Formula & Symmetry & System & Method & E$_{sol}$(Ga_Si) [eV] & Enthalpy of solution of Ga substituting for Si at the solubility limit [eV] & Volume change per Ga atom substituting for Si [Å3] & Binding energy between a vacancy and substitutional gallium on the silicon site [eV] \\
\hline
hafnium silicide (Hf$_{3}$Si$_{2}$) & P4/mbm & Ga at infinite dilution & r²SCAN & -0.55 & 0.14 & 2.6 & -0.08 \\